Calculated properties

According to HSE06, K₃Na₂GaBr₆ [C2/m, no. 12] has a calculated Eg (direct) of 4.27 eV and a calculated band gap with SOC of 4.23 eV.
According to HSE06, 3R-silver chromite has a magnitude of the largest Cr magnetic moment within atomic spheres of 2.49 μ_B.
At the r2SCAN level, La2Ni2Ga [P4/mbm] shows a CIE L* of 80, a CIE 1976 a* coordinate of -1, a b* coordinate in CIELAB colour space of 1 and a C*ab of 1.
According to r2SCAN, Sc2RuC2 [P4/mbm] has an average Bader volume of Sc of 9.0 Å^3, an average Bader volume of Ru of 16.9 Å^3 and an average Bader volume of C of 11.1 Å^3.
According to r2SCAN+U, Na₂TlNiO₄ [P2/m, no. 10] has a V/N of 12 Å^3/atom.
At the r2SCAN+rVV10 level, C₂₄H₁₈CuN₈O₂ [P1̄, no. 2] shows a stiffness coefficient c11 of 23.8 GPa, a stiffness coefficient c12 of 9.0 GPa, a stiffness coefficient c13 of 8.0 GPa, a stiffness coefficient c22 of 31.4 GPa, a stiffness coefficient c23 of 22.0 GPa and a stiffness coefficient c33 of 36.5 GPa.
According to r2SCAN, Ta₂V₄Si₃C₃ [C2/c, no. 15] has a Ta-5d N(EF) per eV per Ta atom of 0.46, a V-3d N(EF) per eV per V atom of 1.10, a Si-3p N(EF) per eV per Si atom of 0.19 and a C-2p N(EF) per eV per C atom of 0.075.
According to r2SCAN+rVV10, C2H10GaN [C2/c] has a hole effective mass at 7° from the c axis of 4.1 m0, a hole effective mass along b of 4.8 m0 and an effective hole mass along a direction tilted 7° from the normal to the b–c plane of 21 m0.
At the r2SCAN level, ZrCoPtIn [F4̄3m, no. 216] shows a N(EF) of 0.27 per eV per atom.
According to r2SCAN, LaPd₄Zn₂Al [R3̄m, no. 166] has an average Bader charge of La of 1.54 e, an average Bader charge of Pd of -1.01 e, an average Bader charge of Zn of 0.31 e and an average Bader charge of Al of 1.86 e.
According to r2SCAN, Y₃Cu₂Ag [P4/mmm, no. 123] has a 450 nm reflectance of 35 %, a 550 nm reflectance of 39 %, a 633 nm reflectance of 50 % and a 650 nm reflectance of 53 %.
According to r2SCAN+U, MnNpF₆ [Fm3̄m, no. 225] has a V/N of 20 Å^3/atom.